At the LDA+SOC level, Pb4Bi2PN [Amm2, No. 38] shows a DOS within ~0.2 eV of EF of 0.502 states/eV per atom.
According to LDA, V4ZrN5 [R-3m] has a DOS within ~0.2 eV of EF of 0.705 states/eV per atom.